{"formula": "W4Mo3", "sg": "C2/m", "xc": "EAM (force field)", "shear modulus (Hill average) [GPa]": 142.1, "Young's modulus (Hill average) [GPa]": 366.8}
{"formula": "LiW2O6", "sg": "Fm-3m", "xc": "PET-OMAD-S (machine-learned potential)", "shear modulus (Hill average) [GPa]": 114.6, "Young's modulus (Hill average) [GPa]": 294.7, "elastic constant C11 [GPa]": 563.8, "elastic constant C12 [GPa]": 62.39, "elastic constant C44 [GPa]": 63.64, "Poisson's ratio (Hill average)": 0.286}
{"formula": "rocksalt barium monotelluride", "sg": "Fm-3m", "xc": "DFT-PBEsol", "shear modulus (Hill average) [GPa]": 18.08, "Young's modulus (Hill average) [GPa]": 45.69, "elastic constant C11 [GPa]": 79.30, "elastic constant C12 [GPa]": 8.65, "elastic constant C44 [GPa]": 11.15}
{"formula": "Mn₂FeCo₃Ni₆", "sg": "Pmm2", "xc": "MEAM (force field)", "shear modulus (Hill average) [GPa]": 77.95, "Young's modulus (Hill average) [GPa]": 205.6, "Poisson's ratio (Hill average)": 0.319, "longitudinal speed of sound in a polycrystal [km/s]": 5.859, "transverse speed of sound in a polycrystal [km/s]": 3.022, "elastic Debye temperature [K]": 449.4}